| crystal | space group | case | theory | remark | E_form [eV atom⁻¹] | measured |
|---|---|---|---|---|---|---|
| cubic RuTiBa₂O₆ | Fm3̄m, No. 225 | - | DFT (PBE) | - | -2.44 | - |
| orthorhombic PtCoSi₂ | Pmn2₁, No. 31 | - | DFT (PBE) | - | -0.61 | - |
| rhombohedral HgSnSeTe | R3m, No. 160 | - | rVV10 | - | -0.20 | - |
| orthorhombic ordered NiSi₀.₅Ge₀.₅ | Pmc2₁, No. 26 | - | WC | doubtful: it includes the strain energy of another functional's geometry | -0.45 | - |
| SnZnO2 | Cm | - | SevenNet-0 (machine-learned potential) | doubtful: it includes the strain energy of another functional's geometry | -1.23 | - |
| orthorhombic SnHf₂Ca₂Cl₅ | Immm, No. 71 | - | SCAN | doubtful: it includes the strain energy of another functional's geometry | -1.53 | - |
| tetragonal Zr₂N | P4₂/mnm, No. 136 | - | PET-MAD-S 1.6 (machine-learned potential) | - | -1.42 | - |
| monoclinic InY₅N₆ | C2/m, No. 12 | - | DFT-LDA | - | -1.80 | - |
| tetragonal MoWN | I4̄m2, No. 119 | - | r2SCAN meta-GGA | - | -0.23 | - |
| CrCoAs | P4/nmm | - | DFT-LDA | - | -0.16 | - |
| orthorhombic Mo₂HfN₃ | Immm, No. 71 | - | DFT-LDA | doubtful: it includes the strain energy of another functional's geometry | -1.09 | - |
| tetragonal ordered W₀.₇₅Mo₀.₂₅O₃ | P4/mmm, No. 123 | - | DFT (PBEsol) | - | -2.10 | - |
| Ca2ZrSnO6 | Pmm2 | - | SevenNet-l3i5 (machine-learned potential) | - | -2.61 | - |
| marcasite-type osmium diphosphide | Pnnm, No. 58 | - | PET-MAD-S 1.6 (machine-learned potential) | - | -0.62 | formation enthalpy -33 kcal/mol (298 K) |
| ScNbGa2 | Pmm2 | - | PET-OMAD-S (machine-learned potential) | - | -0.31 | - |
| WHf3O8 | C2/m | - | SCAN | doubtful: it includes the strain energy of another functional's geometry | -3.27 | - |
| HfZr3O8 | I4/mmm | - | DFT (PBE) | - | -3.35 | - |
| rhombohedral InLi | R3̄m, No. 166 | - | PBE+D3 | - | -0.23 | - |
| tetragonal GeSb₂Se₂Te₂ | I4̄m2, No. 119 | - | AM05 | doubtful: it includes the strain energy of another functional's geometry | -0.05 | - |
| cubic Fe₄ScY | F4̄3m, No. 216 | - | DFT (PBEsol) | - | -0.17 | - |
| InGa3N3As | Amm2 | - | MACE-MPA-0 (machine-learned potential) | - | -0.16 | - |
| trigonal Sn₃S₂Se₄ | P3̄m1, No. 164 | P-3m1 order with 33% unlike pairs | PBE+D3(BJ) | - | -0.41 | - |
| TaWB4 | P-6m2 | - | optB86b-vdW | doubtful: it includes the strain energy of another functional's geometry | -0.50 | - |
| trigonal TaSi₅C₆ | P31m, No. 157 | - | PET-OMat-S (machine-learned potential) | - | -0.08 | - |
| rhombohedral AlNiIrRu | R3m, No. 160 | - | DFT-LDA | doubtful: it includes the strain energy of another functional's geometry | -0.08 | - |
| tetragonal CuRbO | I4/mmm, No. 139 | - | r2SCAN meta-GGA | - | -1.08 | - |
| monoclinic GaInO₃ | C2/m, No. 12 | - | DFT (PBEsol) | - | -1.73 | - |
| ZrGeO4 | Cmmm | - | DFT (PBE) | - | -2.44 | - |
| tetragonal Al₇NiPt₂Ru₄ | P4mm, No. 99 | - | r2SCAN meta-GGA | - | -0.86 | - |
| orthorhombic CdHgSeTe | Amm2, No. 38 | - | DFT (PBEsol) | - | -0.20 | - |
| cubic Sn₄Ge₃C | P4̄3m, No. 215 | - | DFT (PBE) | - | 0.35 | - |
| monoclinic ordered Nb₀.₅Ta₀.₅Al₃ | C2/m, No. 12 | - | DFT-LDA | - | -0.39 | - |